First-principles data

According to PBEsol, In2AlPSb2 (space group Cm, no. 8) has a volume per atom of 29 Å3/atom.
According to PBE, M'-YTaO4 (space group P2/c) (+1% biaxial strain in the (010) plane) has a mh* (harmonic average over directions) of 1.992 m0, an E_strained − E_unstrained of 2.501 meV atom⁻¹ and an avg. in-plane stress (+ = tension) of 3.138 GPa.
According to PET-MAD-S 1.6 (machine-learned potential), In3AlP2N2 (space group Cm, no. 8) has a volume per atom of 19 Å3/atom.
According to PBEsol, FeCoMnNi (space group Pmmm, no. 47) (keeping the FeCoPtNi lattice) has a DOS near EF (about ±0.2 eV) of 1.604 states/eV per atom and a mean magnitude of the group velocity on the Fermi surface of 2.173 10⁵ m/s.
According to r²SCAN+rVV10, Al2Ge2O5 (space group P-3m1, no. 164) has a volume per atom of 11 Å3/atom.
According to PBE, RhCoPt2 (space group C2/m) (+2% uniaxial strain along [001]) has a DOS near EF (about ±0.2 eV) of 1.360 states/eV per atom, a mean magnitude of the group velocity on the Fermi surface of 3.006 10⁵ m/s, a spin polarization near EF of -21.21 % and a largest atomic spin magnetic moment of 2.002 Bohr magnetons.
According to PET-OMAD-S (machine-learned potential), AgNbO3 (space group Cmcm, no. 63) (+1% uniaxial deformation along [001], cell otherwise fixed) has an E_strained − E_unstrained of 1.228 meV atom⁻¹ and a uniaxial stress (tension positive) of 3.278 GPa.
According to PW91, hcp Pd (space group P6_3/mmc, no. 194) (relaxed from hcp) has a DOS near EF (about ±0.2 eV) of 2.404 states/eV per atom, a mean magnitude of the group velocity on the Fermi surface of 2.328 10⁵ m/s, an isotropic shear modulus μ (Hill approximation) of 34.16 GPa, an E_Hill of 96.16 GPa and an E − E_fcc of 33.77 meV atom⁻¹. Experimentally, Pd (Fm-3m) has a Young's modulus of 117 GPa (99.5% purity). Experimentally, Pd (fcc, Fm-3m) has a shear modulus of 46.1 GPa.
According to PBEsol, TaV3O8 (space group Cmmm, no. 65) (-1.6% equibiaxial strain in (100)) has a magnetic moment of 0.3 μ_B/atom.
At the LDA level, TiW (space group Cmmm, no. 65) (+3.6% strain applied along the [001] axis) shows a DOS near EF (about ±0.2 eV) of 1.400 states/eV per atom, a mean magnitude of the group velocity on the Fermi surface of 4.067 10⁵ m/s, an E_strained − E_unstrained of 10.18 meV atom⁻¹ and a uniaxial stress (tension positive) of 6.426 GPa.
According to LDA, Sn5CdO6 (space group Pm) (on the lattice of Sn5ZnO6) has a DOS near EF (about ±0.4 eV) of 0.105 states/eV per atom.
At the PBE level, PbSi2CGe2 (space group P3m1, no. 156) shows a mass per unit volume of 6.133 g/cm^3, an average nearest-neighbor distance ⟨dNN⟩ of 2.305 Å, a unit cell dimension a of 3.251 Å, a c of 12.44 Å and an avg. NN distance at the Pb site (4 neighbors) of 3.229 Å.